First-principles data

Within r²SCAN+rVV10, the (110) surface of CrB4 (Immm) (9.6 Å film) (remark: doubtful) is found to have a density of states within about 0.2 eV of the Fermi level of 0.317 states/eV per atom.

Within PBEsol, WMoN2 (Pmm2, orthorhombic) is found to have a lowest optical phonon at the zone centre (negative if imaginary) of 77.98 cm⁻¹.